First-principles data

## Tl2ScGaI6 (R3)
r2SCAN+rVV10 results
minimum Sc–I interatomic distance: 2.88 Å
minimum Ga–I interatomic distance: 3.14 Å
minimum Tl–I interatomic distance: 3.47 Å

## NbCs$_2$SCl$_5$ (No. 107)
r2SCAN+rVV10 results
minimum Nb–S interatomic distance: 2.19 Å
minimum Nb–Cl interatomic distance: 2.42 Å
minimum Cs–S interatomic distance: 3.59 Å

## RhNbAs (No. 62)
DFT (r2SCAN) results
minimum Rh–As interatomic distance: 2.42 Å
minimum Nb–As interatomic distance: 2.64 Å

## Sn$_4$Sr$_3$ (No. 71)
DFT (r2SCAN) results
nearest-neighbour spacing d(Sn–Sn): 2.90 Å
minimum Sr–Sn interatomic distance: 3.42 Å

## Rh$_3$Y$_4$ (No. 220)
DFT (r2SCAN) results
minimum Y–Rh interatomic distance: 2.77 Å

## VMgLa$_2$N (No. 123)
DFT (r2SCAN) results
minimum V–N interatomic distance: 1.95 Å
minimum La–N interatomic distance: 2.71 Å
minimum La–Mg interatomic distance: 3.33 Å

## Hg$_2$NaCs$_3$Cl$_8$ (No. 164)
r2SCAN+rVV10 results
minimum Hg–Cl interatomic distance: 2.39 Å
minimum Na–Cl interatomic distance: 2.71 Å
minimum Cs–Cl interatomic distance: 3.28 Å

## Sn$_3$ZnPt$_4$La$_2$ (No. 115)
DFT (r2SCAN) results
minimum Pt–Sn interatomic distance: 2.60 Å
minimum Pt–Zn interatomic distance: 2.63 Å
minimum La–Zn interatomic distance: 3.47 Å

## Cu$_2$Pd$_5$V (No. 55)
DFT (r2SCAN) results
minimum V–Pd interatomic distance: 2.57 Å
minimum Pd–Cu interatomic distance: 2.64 Å

## Y5Mg4Cu (P4/mmm)
DFT (r2SCAN) results
minimum Y–Cu interatomic distance: 3.06 Å
minimum Y–Mg interatomic distance: 3.27 Å

## Co$_2$AgSe$_4$ (No. 227)
DFT (r2SCAN) results
minimum Co–Se interatomic distance: 2.39 Å
minimum Ag–Se interatomic distance: 2.53 Å

## Ta$_2$O$_{14}$S$_3$ (No. 33)
DFT (r2SCAN) results
minimum S–O interatomic distance: 1.42 Å
minimum Ta–O interatomic distance: 1.70 Å

## Cs4MoF7 (C2/m)
r2SCAN+U results
minimum Mo–F interatomic distance: 2.05 Å
minimum Cs–F interatomic distance: 2.79 Å

## SrAu10Sn (Pmmm)
DFT (r2SCAN) results
nearest-neighbour spacing d(Au–Au): 2.75 Å
minimum Au–Sn interatomic distance: 3.04 Å
minimum Sr–Au interatomic distance: 3.28 Å

## Zn$_{11}$PtSr (No. 12)
DFT (r2SCAN) results
minimum Pt–Zn interatomic distance: 2.56 Å
nearest-neighbour spacing d(Zn–Zn): 2.56 Å
minimum Sr–Zn interatomic distance: 3.21 Å

## VFeCsF$_6$ (No. 74)
r2SCAN+U results
minimum V–F interatomic distance: 1.91 Å
minimum Fe–F interatomic distance: 2.00 Å
minimum Cs–F interatomic distance: 3.16 Å

## MnAu5Sb (P4/mmm)
DFT (r2SCAN) results
nearest-neighbour spacing d(Au–Au): 2.88 Å
minimum Mn–Au interatomic distance: 2.88 Å
minimum Au–Sb interatomic distance: 2.90 Å

## Ir$_3$Fe$_2$Y$_2$B$_4$ (No. 69)
DFT (r2SCAN) results
minimum Ir–B interatomic distance: 2.11 Å
minimum Fe–B interatomic distance: 2.15 Å
minimum Y–Ir interatomic distance: 3.04 Å

## ZnAu$_2$Cu$_4$ (No. 139)
DFT (r2SCAN) results
minimum Au–Zn interatomic distance: 2.60 Å
nearest-neighbour spacing d(Cu–Cu): 2.60 Å

## HfCuAl2 (P4/mmm)
DFT (r2SCAN) results
minimum Cu–Al interatomic distance: 2.81 Å
minimum Hf–Al interatomic distance: 2.81 Å

## Ni$_2$LuLaSi$_4$ (No. 38)
DFT (r2SCAN) results
minimum Ni–Si interatomic distance: 2.21 Å
minimum Lu–Si interatomic distance: 3.03 Å
minimum La–Si interatomic distance: 3.07 Å

## BiInCu (No. 216)
DFT (r2SCAN) results
minimum Cu–Bi interatomic distance: 2.85 Å
minimum Cu–In interatomic distance: 2.85 Å

## Y$_4$GeBiTe$_2$ (No. 10)
r2SCAN+rVV10 results
minimum Y–Ge interatomic distance: 2.89 Å
minimum Y–Bi interatomic distance: 3.05 Å
minimum Y–Te interatomic distance: 3.08 Å

## BaCuInF7 (C2/c)
r2SCAN+U results
minimum Cu–F interatomic distance: 1.86 Å
minimum In–F interatomic distance: 2.02 Å
minimum Ba–F interatomic distance: 2.67 Å

## Ag$_2$CuY$_3$ (No. 123)
DFT (r2SCAN) results
minimum Y–Cu interatomic distance: 3.03 Å
minimum Y–Ag interatomic distance: 3.12 Å

## AuLa$_3$ (No. 62)
DFT (r2SCAN) results
minimum La–Au interatomic distance: 3.08 Å

## Fe2Ni9Sn (P4/mmm)
DFT (r2SCAN) results
minimum Fe–Ni interatomic distance: 2.46 Å
nearest-neighbour spacing d(Ni–Ni): 2.46 Å
minimum Ni–Sn interatomic distance: 2.54 Å

## CrP4O12 (P-1)
r2SCAN+U results
minimum P–O interatomic distance: 1.45 Å
minimum Cr–O interatomic distance: 1.87 Å

## GaTi$_{10}$Sb$_6$ (No. 162)
DFT (r2SCAN) results
minimum Ti–Ga interatomic distance: 2.56 Å
nearest-neighbour spacing d(Ti–Ti): 2.75 Å
minimum Ti–Sb interatomic distance: 2.76 Å

## Sn$_4$AgCu$_3$La$_2$ (No. 115)
DFT (r2SCAN) results
minimum Cu–Sn interatomic distance: 2.54 Å
minimum Ag–Sn interatomic distance: 2.70 Å
minimum La–Sn interatomic distance: 3.43 Å

## Ca3Cu3(AsO4)4 (C2)
DFT (r2SCAN) results
minimum As–O interatomic distance: 1.65 Å
minimum Cu–O interatomic distance: 1.89 Å
minimum Ca–O interatomic distance: 2.26 Å

## TiMnZnS$_4$ (No. 74)
DFT (r2SCAN) results
minimum Zn–S interatomic distance: 2.31 Å
minimum Ti–S interatomic distance: 2.44 Å
minimum Mn–S interatomic distance: 2.46 Å